Computed values

Q: What does r²SCAN give for the (010) surface of In3GaNAs3 (space group Cm) (10.1 Å film)?
A: The conduction band minimum below the vacuum level is 4.52 eV.

Q: What does GGA-PBEsol give for the (112̄0) surface plane of CsGeBiBr₆ (space group P312) (t_film = 14.5 Å)?
A: The conduction band minimum below the vacuum level is 3.71 eV.

Q: What does HSE12 give for the (010) surface plane of MgHg₂SSe₂ (space group Cmc2₁) (t_film = 10.9 Å)?
A: The conduction band minimum below the vacuum level is 4.29 eV.

Q: What does revTPSS give for the (101) surface of CaSnS2 (space group P4/nmm) (7.6 Å film)?
A: The conduction band minimum below the vacuum level is 3.88 eV.

Q: What does r²SCAN+D3(BJ)-ATM give for a sheet of GeRhTe3?
A: The conduction band minimum below the vacuum level is 4.31 eV.

Task: estimate the HISS result for the (010) surface plane of Cd₃Hg₂S₄Te (space group Imm2) (t_film = 8.5 Å).
Answer: conduction band minimum below the vacuum level 4.11 eV

Q: What does GGA-PBEsol give for the (100) surface plane of Pb₄S₂SeTe (space group C2/m) (t_film = 7.0 Å)?
A: The conduction band minimum below the vacuum level is 4.88 eV.

Task: estimate the r²SCAN+D3(BJ) result for the (100) surface plane of ScZrTaO₆ (space group P4₂nm) (t_film = 7.2 Å).
Answer: conduction band minimum below the vacuum level 4.04 eV

Task: estimate the r²SCAN result for the (110) surface of NiAlS2 (space group I-42d) (5.5 Å film).
Answer: conduction band minimum below the vacuum level 5.04 eV

Task: estimate the GGA-PBEsol result for the (001) surface plane of thenardite-type cadmium orthosilicate (t_film = 11.8 Å).
Answer: conduction band minimum below the vacuum level 5.45 eV

Task: estimate the HISS result for the (100) surface plane of BeHg₂Te₃ (space group Cmc2₁) (t_film = 6.5 Å).
Answer: conduction band minimum below the vacuum level 3.48 eV

Q: What does r²SCAN give for the (100) surface plane of K₂MgGeS₄ (space group I4̄2m) (t_film = 3.8 Å)?
A: The conduction band minimum below the vacuum level is 2.86 eV.

Q: What does r²SCAN give for the (010) surface plane of Ba₄SbI₅ (space group C2/m) (t_film = 10.1 Å)?
A: The conduction band minimum below the vacuum level is 2.26 eV.

Q: What does r²SCAN give for the (001) surface plane of Li₉BiSb₂ (space group Immm) (t_film = 6.9 Å)?
A: The conduction band minimum below the vacuum level is 3.31 eV.

Task: estimate the TPSS result for a sheet of InSnTe.
Answer: conduction band minimum below the vacuum level 4.40 eV

Task: estimate the LDA result for the (110) surface plane of Rb₂HgO₂ (space group I4/mmm) (t_film = 8.7 Å).
Answer: conduction band minimum below the vacuum level 2.19 eV

Task: estimate the SCAN+rVV10 result for the (112̄0) surface plane of LiVSe₂ (space group R3m) (t_film = 13.4 Å).
Answer: conduction band minimum below the vacuum level 4.35 eV

Task: estimate the GGA-PBEsol result for a substitutional S impurity at the Br site in a sheet of RhTeBr (1 of 12 replaced).
Answer: conduction band minimum below the vacuum level 4.92 eV

Task: estimate the GGA-PBEsol result for the (112̄0) surface plane of HfTiNi₂Si₂ (space group R3m) (t_film = 4.0 Å).
Answer: conduction band minimum below the vacuum level 3.87 eV

Task: estimate the HISS result for the (101) surface plane of Cr₂CoB₂ (space group P4/mbm) (t_film = 5.2 Å) (remark: doubtful).
Answer: conduction band minimum below the vacuum level 3.75 eV

Q: What does TASK give for a (010)-oriented slab of FrNa₂Bi (roughly 8 angstroms thick, using the ordered phase's crystallographic axes, outermost sodium atoms replaced by lithium)?
A: The conduction band minimum below the vacuum level is 1.11 eV.

Task: estimate the GGA-PBEsol result for the (010) surface plane of Si₅CGe₄ (space group Cm) (t_film = 3.7 Å).
Answer: conduction band minimum below the vacuum level 4.35 eV

Task: estimate the HSE result for the (11-20) surface of Ge6SiC (space group R3m) (3.8 Å film).
Answer: conduction band minimum below the vacuum level 4.20 eV

Task: estimate the GGA-PBEsol result for the (100) surface of Y2Ge3N4O3 (space group P-421m) (11.7 Å film).
Answer: conduction band minimum below the vacuum level 3.38 eV